First-principles data

PBE+D3(BJ) gives monoclinic SnPtS$_{4}$ (P2/m, monoclinic) (at 1 GPa) a lowest optical phonon frequency at Γ (imaginary shown as negative) of 101.9 cm-1. GW (G₀W₀@PBE) gives zinc-blende GaP (on the lattice of AlP) a theoretical E$_{g}$^dir of 2.411 eV. In the lab, unstrained GaP (F-43m) shows a smallest direct gap of 2.74 eV (approximate). PET-MAD-S 1.6 (machine-learned potential) gives tetragonal MgZn$_{3}$Te$_{4}$ (I$\bar{4}$2m, tetragonal) (+1.6% uniaxial strain along [110]) a cell volume per atom of 29.9 Å^3/atom. PBE+D3(BJ) predicts that Bi4S3Te3 (Cm) (+2.4% biaxial strain in the (100) plane) has an electron effective mass m* of 0.28 m_e. GW (G₀W₀@PBE) gives hexagonal Na$_{2}$SrSnO$_{4}$ (P$\bar{6}$m2, hexagonal) (-0.8% uniaxial strain along [0001]) a theoretical E$_{g}$^dir of 2.605 eV. DFT-PBEsol predicts that Li2TaNbO6 (P4/m) (at 2 GPa) has a lattice constant a of 5.338 Å, a c-axis lattice parameter of 3.903 Å, a theoretical density of 5.729 g/cm3, a mean nearest-neighbour distance of 2.039 Å, a distance from niobium to the closest atom in its first coordination shell of 1.952 Å and a maximum first-shell bond length around niobium of 1.970 Å. DFT-PBE predicts that rhombohedral SrZnSeTe (R3m, rhombohedral) has a cell volume per atom of 27.7 Å^3/atom. CHGNet 0.3.0 (machine-learned potential) gives rock-salt PbSe (Fm$\bar{3}$m, cubic) a bulk modulus B$_{0}$ of 34 GPa. When it is measured, the bulk modulus is 47.7 GPa (cubic, from single-crystal elastic constants). DFT-r2SCAN predicts that rutile (TiO$_{2}$) (remark: doubtful: it includes the strain energy of another functional's geometry) has an energy difference ΔE with respect to the Pnma phase of -63.26 meV atom⁻¹. rev-vdW-DF2 predicts that monoclinic Mg$_{3}$GeO$_{4}$ (Cm, monoclinic) has an electron effective mass m* of 0.46 m_e. DFT-r2SCAN predicts that rhombohedral IrV$_{2}$RuO$_{6}$ (R3, rhombohedral) has a cell volume per atom of 10.3 Å^3/atom. WC predicts that CuAl2-type Ta2Ni (I4/mcm) has a DOS within ~0.2 eV of E$_{F}$ of 0.991 states/eV per atom. DFT-PBEsol gives CuAu-type LiBi a lattice constant a of 3.331 Å, a c-axis lattice parameter of 4.163 Å, a theoretical density of 7.763 g/cm3, a mean nearest-neighbour distance of 3.143 Å, a distance from lithium to the closest atom in its first coordination shell of 3.143 Å and a maximum first-shell bond length around lithium of 3.331 Å. When it is measured, a = 3.361, c = 4.247 Å (α, tetragonal) and the density is 7.43 g/cm³ (tetragonal, X-ray). PET-OMAD-S (machine-learned potential) predicts that orthorhombic Zn$_{5}$Se$_{4}$Te (Imm2, orthorhombic) has a polycrystalline shear modulus in the Voigt-Reuss-Hill approximation of 26.52 GPa, a Young's modulus (Voigt–Reuss–Hill average) of 69.14 GPa, an isotropic Poisson ratio (VRH) of 0.304, a longitudinal wave velocity of the polycrystalline aggregate of 4.151 km/s, a v$_{t}$ (polycrystal) of 2.204 km/s and a Debye temperature (elastic) of 256.2 K. SevenNet-l3i5 (machine-learned potential) predicts that karrooite (MgTi2O5) (Cmcm) (+2% biaxial strain in the (001) plane, other dimensions held) has an elastic strain energy of 11.59 meV atom⁻¹ and an average in-plane normal stress (+ tensile, − compressive) of 7.560 GPa. DFT-PBE gives monoclinic Zn$_{4}$Se$_{3}$Te (Cm, monoclinic) a lattice constant a of 13.71 Å, a b lattice parameter of 4.142 Å, a c-axis lattice parameter of 7.163 Å, a theoretical density of 5.192 g/cm3, a mean nearest-neighbour distance of 2.503 Å and an angle between the a and c axes of the conventional cell of 100.1 degrees. DFT-r2SCAN gives Au3Cu3Bi2 (Amm2) an E$_{f}$ of 0.12 eV per atom. PBE+D3(BJ) gives InGaAlP3 (Imm2) (+3% biaxial strain in the (001) plane, other dimensions held) a harmonic mean of the directional hole effective masses of 0.201 m_e. DFT-PBEsol predicts that trigonal Ge$_{5}$C$_{3}$ (P3m1, trigonal) has a cell volume per atom of 14.7 Å^3/atom. DFT-PBEsol predicts that spinel CdCr$_{2}$Se$_{4}$ (Fd$\bar{3}$m, cubic) has a net magnetic moment μ of 0.86 Bohr magnetons per atom. In the lab, it shows a saturation moment per atom of 0.771 μB (spinel, 4 K). DFT-PBE predicts that rhombohedral FeCoSi$_{4}$ (R$\bar{3}$m, rhombohedral) (+1.2% biaxial strain in the (0001) plane) has a DOS within ~0.2 eV of E$_{F}$ of 0.602 states/eV per atom and an average in-plane normal stress (+ tensile, − compressive) of 3.167 GPa. DFT-r2SCAN gives corundum-type Ga$_{2}$O$_{3}$ (-1.2% biaxial strain in the (0001) plane) a lattice strain Δd/d$_{0}$ of the (0001) planes of 0.870 %. DFT-r2SCAN predicts that orthorhombic W$_{2}$MoN$_{3}$ (Amm2, orthorhombic) (+2% biaxial strain in the (001) plane) has a DOS within ~0.2 eV of E$_{F}$ of 0.537 states/eV per atom and an average in-plane normal stress (+ tensile, − compressive) of 14.85 GPa. AM05 gives hexagonal ThPtPb (P$\bar{6}$2m, hexagonal) a DOS within ~0.2 eV of E$_{F}$ of 0.670 states/eV per atom. DFT-PBEsol gives monoclinic Na$_{3}$Li$_{3}$Cl$_{4}$I$_{2}$ (P2/m, monoclinic) (-1.5% biaxial strain in the (100) plane) a theoretical E$_{gap}$ of 2.95 eV. rVV10 predicts that GaBP2 (P-6m2) (remark: doubtful: the gap is so narrow that the bands may be inverted) has a harmonic mean of the directional hole effective masses of 0.672 m_e. rigid-ion Morse (force field) gives wurtzite MgO (+1.5% biaxial strain in the (11-20) plane) a lowest optical phonon frequency at Γ (imaginary shown as negative) of 149.1 cm-1. DFT-PBEsol predicts that monoclinic AgAl$_{3}$ (C2/m, monoclinic) (-1.6% biaxial strain in the (001) plane) has a maximum first-shell bond length around aluminum of 2.875 Å and a lattice strain Δd/d$_{0}$ of the (001) planes of 1.752 %. MACE-MPA-0 (machine-learned potential) predicts that monoclinic AlGa$_{5}$N$_{6}$ (Cm, monoclinic) has a bulk modulus B$_{0}$ of 158 GPa. DFT-r2SCAN gives tetragonal Na$_{6}$Mn$_{2}$O$_{5}$ (P4$_{2}$/mnm, tetragonal) a net magnetic moment μ of 0.00 Bohr magnetons per atom. SevenNet-l3i5 (machine-learned potential) gives In5Sc3N8 (P222) a lowest optical phonon frequency at Γ (imaginary shown as negative) of 90.17 cm-1. PET-OMat-S (machine-learned potential) gives CdZnTe2 (P-4m2) (+1.2% biaxial strain in the (110) plane) a lowest optical phonon frequency at Γ (imaginary shown as negative) of 44.59 cm-1.